Computed values

1. AuLa2 [R-3m]: DFT (PBEsol) (remark: without LO-TO splitting) highest zone-center phonon frequency 109 cm⁻¹
2. AlB2-type magnesium diboride [P6/mmm]: PET-OMAD-S (machine-learned potential) (remark: without LO-TO splitting) highest zone-center phonon frequency 748 cm⁻¹
3. Zn3Hg2S3Se2 [R3m]: r2SCAN meta-GGA (remark: without LO-TO splitting) highest zone-center phonon frequency 332 cm⁻¹
4. Ra2MgCaSe4 [P2/m], on the lattice of Ba2MgCaSe4: r2SCAN meta-GGA (remark: without LO-TO splitting) highest zone-center phonon frequency 225 cm⁻¹
5. Li3ClI2 [Imm2], ε_biax = +0.75% in the (001) plane: r2SCAN meta-GGA (remark: without LO-TO splitting) highest zone-center phonon frequency 352 cm⁻¹
6. AlCuMo [Fmmm]: HSE06 hybrid DFT (remark: without LO-TO splitting) highest zone-center phonon frequency 362 cm⁻¹
7. Pt3Pd3Ge2Si [P-6]: PET-OMAD-S (machine-learned potential) (remark: without LO-TO splitting) highest zone-center phonon frequency 359 cm⁻¹
8. ScMoN3 [Ama2]: PET-OMat-S (machine-learned potential) (remark: without LO-TO splitting) highest zone-center phonon frequency 892 cm⁻¹
9. NiPd2Ta [P4/mmm]: EAM (force field) (remark: doubtful: it relaxed to a cell whose proportions differ from the given one's by over 8%; without LO-TO splitting) highest zone-center phonon frequency 234 cm⁻¹
10. ZnHg3SeTe3 [Pmm2]: r2SCAN meta-GGA (remark: without LO-TO splitting) highest zone-center phonon frequency 177 cm⁻¹
11. Re4S4Te3Se [R3m], -0.5% biaxial strain in the (0001) plane: r2SCAN meta-GGA (remark: without LO-TO splitting) highest zone-center phonon frequency 459 cm⁻¹
12. In2BSb3 [P3m1]: PET-MAD-S 1.6+D3(BJ) (machine-learned potential) (remark: without LO-TO splitting) highest zone-center phonon frequency 541 cm⁻¹
13. AlAg4 [Immm]: DFT (PBEsol) (remark: without LO-TO splitting) highest zone-center phonon frequency 216 cm⁻¹
14. ScInWO6 [P-31c]: DFT (PBEsol) (remark: without LO-TO splitting) highest zone-center phonon frequency 796 cm⁻¹
15. GaYN2 [P-4m2]: DFT-LDA (remark: without LO-TO splitting) highest zone-center phonon frequency 619 cm⁻¹
16. La3Ag [P4/mmm]: DFT (PBEsol) (remark: without LO-TO splitting) highest zone-center phonon frequency 106 cm⁻¹